Computed values

We ran DFT (r2SCAN) on an atomically thin sheet of Al7GaTe2Se2S4 and found that its electron affinity is 3.80 eV.

We ran DFT-PBE on the (001) surface of MnP-type MoAs (space group Pnma) (6.4 Å film) and found that its near-Fermi-level density of states (DOS, window half-width ≈ 0.2 eV) is 0.980 states/eV per atom.

When LaIn2Ga4 (space group Cmm2) is calculated with PET-OMat-S (machine-learned potential), the formation energy per atom is -0.29 eV atom⁻¹.

Experiment gives Ta (Im-3m) a mean surface energy of 2.5 J/m² (solid-vapor, at the melting point). We ran PET-MAD-S 1.6 (machine-learned potential) on the bcc Ta (001) surface (9.8 Å slab) and found that its surface energy σ is 2.80 J/m^2.